Simulation summary

LDA gives a 2D slab of WSSe (two layers, turned 180°, S over Se) (remark: doubtful) an E_vac − E_CBM of 3.53 eV.